DFT results

r²SCAN predicts that Lu2SI2 (R-3m) has a crystal density of 7.27 g/cm^3, an E_hull (compound itself excluded from the hull) of -4 meV/atom, an E_coh of 4.49 eV atom⁻¹ and a total density of states (TDOS) at E_F of 0.21 per eV per atom.
PBEsol gives Mo16FeNi31 (Fmm2) a formation energy from the elements of -0.1 eV atom⁻¹.
r²SCAN predicts that the (113) surface of MgPt5P (P4/mmm) has a WF of 5.1 eV.
r²SCAN+rVV10 predicts that the (100) surface of orthorhombic perovskite LaGaO3 has a surface energy γ of 1.6 J m-2.
r²SCAN predicts that the (011) surface of Ag2CdSnSe3S (P1) has a surface energy γ of 0.3 J m-2.
r²SCAN+rVV10 predicts that ZrSnTe4 (Cmc21) has an average volume per atom of 32 Å^3/atom.
r²SCAN predicts that HfTa4Mo5 (R-3m) has a crystal density of 13.58 g/cm^3, an E_hull (compound itself excluded from the hull) of 44 meV/atom, an E_coh of 6.77 eV atom⁻¹ and a total density of states (TDOS) at E_F of 0.90 per eV per atom.
r²SCAN predicts that DyRhZn (Pnma) has a formation energy from the elements of -0.8 eV atom⁻¹.
r²SCAN+rVV10 gives the (10-14) surface of CsBiTe2 (R-3m) an ionization potential of 4.5 eV.
r²SCAN predicts that YNb2Ga4 (I4/mmm) has a formation energy from the elements of -0.5 eV atom⁻¹.
HSE06 predicts that Ca5Ta4O15 (P-3c1) has a magnetic moment of 0.0 μ_B/atom.
r²SCAN predicts that TmMn4Al8 (I4/mmm) has an average volume per atom of 15 Å^3/atom.
r²SCAN+rVV10 gives the (10-1) surface of Sc3SiTe2 (C2/m) a surface energy γ of 0.7 J m-2.
r²SCAN gives BaCu2Ga (R-3m) a formation energy from the elements of -0.3 eV atom⁻¹.
G0W0 with spin-orbit coupling predicts that Mg2HgTe3 (I-4m2) has a calculated band gap of 2.0 eV.
r²SCAN gives the (011) surface of La2ZnSnO6 (P2_1/c) a surface energy γ of 1.2 J m-2.